Task: estimate the r2SCAN+rVV10 result for a surface Cu atom (bonded to 9 Cu, and to Si of the adsorbate; 0.1 Å above the adsorbate-free surface's top heavy atom) beside the adsorbed product of the step SiH2* → SiH* + H* (earlier: SiH4 dissociates at its bond to H, then the fragment gives H to the face) on Cu(111) (clean surface) (areal coverage of 1.14 per square nanometer) (remark: the product may have lower forms).
Answer: shortest bond length Cu-Cu 2.50 Å, longest bond length Cu-Cu 2.59 Å and bond length Cu-Si (to the adsorbate) 2.42 Å